[PBE] NaMoO2 (R-3m): volume = 10.7 Å³/atom
[PET-OMat-S (machine-learned potential)] CsHg4As3 (P4/mmm): energy of formation = 0.01 eV/atom
[PBEsol] defect chalcopyrite CdIn2Te4 (I-4), +1.6% uniaxial strain along [001]: hole mass (harmonic mean over directions) = 0.167 m_e, energy relative to the unstrained cell = 0.654 meV/atom, uniaxial stress, positive in tension = 0.391 GPa
[PBE] B2 NiGa (Pm-3m): density of states within about 0.2 eV of the Fermi level = 0.460 states/eV per atom, mean Fermi velocity = 6.928 10⁵ m/s, shear modulus (Hill average) = 38.49 GPa, Young's modulus (Hill average) = 106.2 GPa, elastic constant C11 = 165.1 GPa, elastic constant C12 = 139.2 GPa
[r²SCAN] Cu2CdSnO4 (P-3m1), at 5 GPa: net moment = 0.07 μB/atom
[r2SCAN+D4] P-AuBr, under uniaxial strain of -4.5% in the [100] direction: calculated smallest direct gap = 1.819 eV
[PBE] ZrWGe2Si2 (Amm2): energy of formation = -0.21 eV/atom
[MACE-MPA-0 (machine-learned potential)] HfZr2Se6 (Immm): energy of formation = -1.04 eV/atom